Within r2SCAN+U, Cr$_{3}$CoLi$_{4}$O$_{8}$ (space group P2/m) is found to have a conduction-band density-of-states effective mass of 5.7 m_e, an electron effective density of states (Nc) at room temperature of 3.4e+20 cm^-3, a separation between the lowest conduction band and the next one of the same spin of 0.03 eV, an effective hole mass of 8.1 m_e, a m*$_{DOS}$,h of 6.0 m_e and an effective DOS N$_{v}$ (T = 300 K) of 3.7e+20 cm^-3. Within DFT (r2SCAN), NaBa4Bi3O12 (space group Im-3m) is found to have an EFG asymmetry (Bi) of 0.00, a magnitude of C$_{Q}$(Bi) of 575 MHz and a frequency of the uppermost Bi NQR line of 95.9 MHz. Cr$_{2}$Cs$_{3}$O$_{8}$H (space group C2/m) was studied in DFT (r2SCAN), where its m$_{h}$* along c equals 4.4 m_e. Within r2SCAN shifted to the HSE06 gap, SnAgYS$_{3}$ (space group Pnma) is found to have a static refractive index n(0) of 2.80, a high-frequency dielectric constant ε$_{∞}$ of 7.86, a refractive index at 589 nm of 3.33, a long-wavelength refractive-index anisotropy of 0.201, a 589 nm birefringence of 0.619 and a direct absorption onset at α = 1 μm⁻¹ of 2.13 eV.